Simulation summary

Within DFT-PBEsol, Y2CrRu2 (Immm, orthorhombic) is found to have a density of states within about 0.2 eV of the Fermi level of 0.967 states/eV per atom, a shear modulus (Hill average) of 38.71 GPa, a Young's modulus (Hill average) of 105.9 GPa, a Poisson's ratio (Hill average) of 0.368, a longitudinal speed of sound in a polycrystal of 4.929 km/s and a transverse speed of sound in a polycrystal of 2.253 km/s.
Within vdW-DF3-opt1, Ti4CuAl (P4/mmm, tetragonal) ((110) plane strained biaxially by -0.75%) is found to have a density of states within about 0.2 eV of the Fermi level of 0.897 states/eV per atom.
Within TM, Pt3Ag5 (Cmmm, orthorhombic) is found to have a density of states within about 0.2 eV of the Fermi level of 0.458 states/eV per atom.
ZrCu4Ga (F-43m, cubic) was studied in HSE12, where its density of states within about 0.2 eV of the Fermi level equals 0.450 states/eV per atom, its elastic constant C11 equals 122.0 GPa, its elastic constant C12 equals 134.3 GPa and its elastic constant C44 equals 60.02 GPa.
Sc2HfO (P63/mmc, hexagonal) was studied in MS2, where its density of states within about 0.2 eV of the Fermi level equals 0.813 states/eV per atom.
beta1-Cu3Al (Fm-3m, cubic) was studied in DFT (LDA), where its density of states within about 0.2 eV of the Fermi level equals 0.258 states/eV per atom and its mean Fermi velocity equals 12.01 10⁵ m/s.
Within DFT-PBEsol, InZr4SnN4 (Cm, monoclinic) is found to have a density of states within about 0.2 eV of the Fermi level of 0.337 states/eV per atom.
LaCoGa5 (P4/mmm, tetragonal) was studied in DFT (LDA), where its density of states within about 0.2 eV of the Fermi level equals 0.361 states/eV per atom.
Within vdW-DF-C09, Fe3Pt2Ni (C2/m, monoclinic) (at p = 9 GPa) is found to have a density of states within about 0.2 eV of the Fermi level of 0.710 states/eV per atom, a spin polarisation near the Fermi level of -42.01 % and a largest spin moment on one atom of 2.672 μB.
Sc6MgZnO2 (Fm-3m, cubic) ((110) plane strained biaxially by +0.8%) was studied in DFT-r2SCAN, where its density of states within about 0.2 eV of the Fermi level equals 0.490 states/eV per atom, its energy relative to the unstrained cell equals 1.566 meV/atom and its mean in-plane stress, positive in tension equals 1.768 GPa.
Mn4SSe2Te (Pmm2, orthorhombic) (at p = 2 GPa) was studied in DFT (LDA), where its density of states within about 0.2 eV of the Fermi level equals 0.546 states/eV per atom, its spin polarisation near the Fermi level equals -64.94 % and its largest spin moment on one atom equals 4.541 μB.
Within DFT (LDA), Ta2Si (I4/mcm, tetragonal) is found to have a density of states within about 0.2 eV of the Fermi level of 0.572 states/eV per atom.
Y6NiGe2 (P-62m, hexagonal) ((10-10) plane strained biaxially by -1%) was studied in DFT (LDA), where its density of states within about 0.2 eV of the Fermi level equals 1.390 states/eV per atom.
HfTaSeTe3 (Pm, monoclinic) ((001) plane strained biaxially by +2%) was studied in DFT (LDA), where its density of states within about 0.2 eV of the Fermi level equals 0.514 states/eV per atom.
MnCr2PbSe6 (R3, rhombohedral) was studied in DFT-HSE06, where its density of states within about 0.2 eV of the Fermi level equals 0.221 states/eV per atom, its spin polarisation near the Fermi level equals 78.75 % and its largest spin moment on one atom equals 4.124 μB.
V3Te4 (C2/m, monoclinic) was studied in BEEF-vdW, where its density of states within about 0.2 eV of the Fermi level equals 0.707 states/eV per atom, its spin polarisation near the Fermi level equals 17.67 % and its largest spin moment on one atom equals 1.798 μB.